Calculated properties

- BaGePoO6 [P-6c2]: r2SCAN meta-GGA volume 15.5 Å³ per atom
- RuIrO4 [Cmmm]: r2SCAN meta-GGA wavelength (dip in reflectance) 490 nm, reflectance (dip in reflectance) 13 %
- InZnHf2 [I4/mmm]: r2SCAN meta-GGA states at the Fermi level 0.69 per eV per atom
- NpKGeO5 [C2/c]: r2SCAN meta-GGA sizes of spin moments (with spin-orbit coupling, Np) 1.67 μB
- Ag2Rb3F6 [I4/mmm]: r2SCAN meta-GGA colour CIELAB (L*) 20, colour CIELAB (a*) 10, colour CIELAB (b*) 5, colour CIELAB (C*) 11
- SnFe8 [I4/mmm]: r2SCAN meta-GGA nearest neighbours (Fe–Fe) 2.38 Å, nearest neighbours (Fe–Sn) 2.58 Å
- TiPd4Au2 [C2/m]: r2SCAN meta-GGA unscreened plasma energy of free electrons 3.78 eV, least unscreened plasma energy over polarisations 3.44 eV, lowest plasmon 22.81 eV, plasmonic quality −ε1/ε2 at 633 nm 0.01, sunlight absorbed by an opaque piece 35 %, daylight through a 10 nm film 11 %
- CsPbErBr6 [P312]: r2SCAN+rVV10 energy of formation -1.75 eV per atom